Computed values

At the rVV10 level, rhombohedral SnHgSe2 (space group R3m) shows a theoretical smallest direct gap of 0.477 eV.
According to DD-RSH-CAM, monoclinic ordered LuAl0.5Ga0.5N2 (space group C2/m) has a theoretical smallest direct gap of 3.256 eV.
At the HSE06 level, orthorhombic CsRbLi4F6 (space group Cmmm) shows a theoretical smallest direct gap of 9.161 eV.
At the rVV10 level, trigonal CaZn2P2 (space group P-3m1) shows a theoretical smallest direct gap of 0.992 eV.
According to PBEsol, rhombohedral Sc2CdO4 (space group R3m) has a theoretical smallest direct gap of 2.231 eV.
At the HSE06 level, rhombohedral MgBiO3 (space group R3) shows a theoretical smallest direct gap of 2.632 eV.
At the HSE06+D3(BJ) level, rhombohedral ordered In0.75Ga0.25Se (space group R3m) shows a theoretical smallest direct gap of 1.108 eV, a hole mass (harmonic mean over directions) of 0.233 m_e, a shear modulus (Hill average) of 19.31 GPa, a Young's modulus (Hill average) of 48.61 GPa, an elastic constant C11 of 81.30 GPa and an elastic constant C12 of 25.35 GPa.
According to r²SCAN+D3(BJ), rhombohedral RbAcSeTe (space group R3m) (using the KAcSeTe cell parameters) has a theoretical smallest direct gap of 2.680 eV.
At the PBE0+SOC level, tetragonal In3GaAl2As6 (space group P-4m2) (using the In3GaAl2Sb6 cell parameters) (remark: doubtful: the k-mesh, or the interpolation on it, may be too coarse) shows a theoretical smallest direct gap of 0.583 eV.
Experiment gives Zn2TiO4 (cubic inverse spinel, Fd-3m) an optical gap of 3.56 eV (direct Tauc plot, phase assigned within multiphase powder, diffuse reflectance Tauc plot). At the DD-RSH-CAM level, monoclinic dizinc titanate (space group C2/m) shows a theoretical smallest direct gap of 5.280 eV.
At the HSE06 level, rhombohedral NaLuPo2 (space group R-3m) (uniaxially strained by +2.4% along [11-20], zero transverse strain) shows a theoretical smallest direct gap of 1.948 eV.
Measurements on unstrained Ca2SnO4 (Pbam) find a band gap of 5.05 eV. According to HISS, orthorhombic dicalcium stannate (space group Pbam) ((001) in-plane biaxial strain of -3%) has a theoretical smallest direct gap of 5.736 eV, an energy relative to the unstrained cell of 21.44 meV/atom and a mean in-plane stress, positive in tension of -9.172 GPa.
At the mTASK level, triclinic ordered GaSe0.75S1.25 (space group P1) ((001) in-plane biaxial strain of -2.4%) shows a theoretical smallest direct gap of 2.189 eV.
According to HLE17, tetragonal ordered In0.5Al0.5P0.25As0.75 (space group P-4m2) has a theoretical smallest direct gap of 1.179 eV.
According to GW (G0W0 from r²SCAN), cubic CaSrGe (space group F-43m) has a theoretical smallest direct gap of 1.156 eV.
At the PBEsol level, rhombohedral NaGeCl3 (space group R3c) ((0001) in-plane biaxial strain of +0.75%) shows a theoretical smallest direct gap of 3.033 eV.